Calculated properties

According to DFT (r2SCAN), the recoil ejection of Br from the surface of initially bare monoclinic HfO2(-111), then modified (O replaced by 2 Br: 0.8 per nm²) (kick along the outward normal to the Br atom, which has 2 Br-Hf bonds to the surface and lies 0.20 Å below the highest atom, 1.31 nm² cell at 0 K) has a mean length of its Br-Hf bonds to the surface (before the kick) of 2.78 Å, a Bader charge of the kicked Br (before the kick) of -0.66 e and a mean Bader charge of the Hf bonded to it (before the kick) of 2.58 e.